Simulation summary

## RaGeS3 (No. 14)
HSE06 results
calculated band-gap energy: 3.5 eV

## ordered AlSb0.5As0.5 (No. 122)
HSE06 results
calculated band-gap energy: 1.8 eV